Calculated properties

r²SCAN+U+rVV10 predicts that C5H12MnN2O9 (P-1, #2) has a nearest neighbours (H–O) of 0.97 Å, a nearest neighbours (N–H) of 1.04 Å, a nearest neighbours (H–C) of 1.08 Å, a nearest neighbours (C–O) of 1.25 Å, a nearest neighbours (N–N) of 1.32 Å and a nearest neighbours (N–C) of 1.35 Å.

r2SCAN predicts that Co3Ge4 (Pnma, #62) has a nearest neighbours (Co–Ge) of 2.27 Å.

r2SCAN gives Sc2Ru3Al (P6_3/mmc, #194) a nearest neighbours (Ru–Ru) of 2.56 Å, a nearest neighbours (Ru–Al) of 2.57 Å and a nearest neighbours (Sc–Ru) of 2.97 Å.

r²SCAN+rVV10 gives LiAsI4 (C2/c, #15) a nearest neighbours (As–I) of 2.68 Å and a nearest neighbours (Li–I) of 2.89 Å.

r2SCAN predicts that La2Si (P-62m, #189) has a nearest neighbours (La–Si) of 3.10 Å.

r2SCAN predicts that Cu5Zn4Al (P4/mmm) has a nearest neighbours (Cu–Zn) of 2.52 Å and a nearest neighbours (Cu–Al) of 2.54 Å.

r2SCAN predicts that CoRh2 (P4/nmm, #129) has a nearest neighbours (Co–Co) of 2.40 Å, a nearest neighbours (Co–Rh) of 2.58 Å and a nearest neighbours (Rh–Rh) of 2.67 Å.

r²SCAN+U+rVV10 gives Fr2NiCl5 (P4/mmm) a nearest neighbours (Ni–Cl) of 2.25 Å and a nearest neighbours (Fr–Cl) of 3.58 Å.